Simulation summary

Task: estimate the PBEsol, with HSE06's band energies result for orthorhombic BaCaSn (space group Pnma, #62).
Answer: percentage of n-type resistivity due to acoustic-phonon scattering, rounded to the nearest 5% 0.00 %, electron momentum scattering time 38 fs, mobility of electrons along the most favourable axis, calculated with full matrix elements 440 cm²/(V s), thermopower magnitude at an electron density of 10¹⁸ cm⁻³ from the same model 350 μV/K, m*_DOS (electrons, HSE06 bands) 0.38 m_e and hole momentum relaxation time 16 fs